Crystal  Functional  Result
TiIr₃ (100) deposited on perovskite CaSnO₃ (010)  r2SCAN+rVV10  minimum distance across the interface d_min 1.86 Å; interface dipole potential step ΔV 0.508 eV
Nb₃Au (100) deposited on Sb₂Se₃ (100)  r2SCAN+rVV10  minimum distance across the interface d_min 2.50 Å; interface dipole potential step ΔV -0.870 eV
Pm-3n Nb3Ge(100) on Pna21 MgSiN2(010)  r2SCAN+rVV10  minimum distance across the interface d_min 2.07 Å; interface dipole potential step ΔV 0.170 eV
Imm2 Cu2GeTe3(010) on I4/mmm SrO2(001)  r2SCAN+rVV10  minimum distance across the interface d_min 2.86 Å; interface dipole potential step ΔV 0.314 eV
NiS (022̄1) deposited on SiGe (110)  r2SCAN+rVV10  minimum distance across the interface d_min 2.19 Å; interface dipole potential step ΔV 0.323 eV
W₅Si₃ (110) deposited on Ba₂ZnSb₂ (010)  r2SCAN+rVV10  minimum distance across the interface d_min 2.84 Å; interface dipole potential step ΔV 2.20 eV
Y₂MoO₆ (100) deposited on Cu₂ZnSnS₄ (100)  r2SCAN+rVV10  minimum distance across the interface d_min 1.93 Å
RhSi (111) deposited on WSe₂ (0001)  r2SCAN+rVV10  minimum distance across the interface d_min 2.56 Å; interface dipole potential step ΔV 0.667 eV
ScSe (100) deposited on Sr₂In₂O₅ (100)  r2SCAN+rVV10  minimum distance across the interface d_min 1.82 Å; interface dipole potential step ΔV 0.202 eV
MnPt (001) deposited on GaAs (100)  r2SCAN+rVV10  minimum distance across the interface d_min 2.52 Å
AgGaS₂ (110) deposited on SiO₂ (101) [P4₁2₁2]  r2SCAN+rVV10  minimum distance across the interface d_min 1.81 Å; interface dipole potential step ΔV -1.95 eV
P21/m ZrTe3(10-1) on Pnma NaMgF3(010)  r2SCAN+rVV10  minimum distance across the interface d_min 2.91 Å; interface dipole potential step ΔV -0.148 eV
Fm-3m Pt(100) on C2/c CaGa4O7(110), fit 2  r2SCAN+rVV10  minimum distance across the interface d_min 2.02 Å; interface dipole potential step ΔV 0.863 eV
ScRh₃ (100) deposited on NdSe₂ (100)  r2SCAN+rVV10  minimum distance across the interface d_min 2.46 Å; interface dipole potential step ΔV 0.122 eV
Fddd BaAu2P4(001) on Pnma SrTa2O6(100)  r2SCAN+rVV10  minimum distance across the interface d_min 1.65 Å
P42/mnm RuO2(101) on P42/n Ag4SiO4(110)  r2SCAN+rVV10  minimum distance across the interface d_min 2.27 Å; interface dipole potential step ΔV 0.936 eV
Fm-3m Pt(100) on F-43m TiNiSn(100)  r2SCAN+rVV10  minimum distance across the interface d_min 2.37 Å; interface dipole potential step ΔV 1.65 eV
LiCl (100) deposited on Cu₂O (110)  r2SCAN+rVV10  minimum distance across the interface d_min 1.85 Å
LaTaO₄ (100) deposited on BiAlO₃ (112̄0)  r2SCAN+rVV10  minimum distance across the interface d_min 2.27 Å; interface dipole potential step ΔV -2.10 eV
NbP (001) deposited on GeSe (100)  r2SCAN+rVV10  minimum distance across the interface d_min 2.58 Å; interface dipole potential step ΔV 0.585 eV
Cs₂O (101̄4) deposited on Si (100), coincidence cell 2  r2SCAN+rVV10  minimum distance across the interface d_min 1.57 Å; interface dipole potential step ΔV -2.66 eV
TaN (101̄0) [P6̄2m] deposited on Cu (110), coincidence cell 3  r2SCAN+rVV10  minimum distance across the interface d_min 1.92 Å
cubic GaN (110) deposited on CoSb₃ (110)  r2SCAN+rVV10  minimum distance across the interface d_min 1.92 Å
Pt (100) deposited on LaOBr (001)  r2SCAN+rVV10  minimum distance across the interface d_min 2.60 Å; interface dipole potential step ΔV 1.20 eV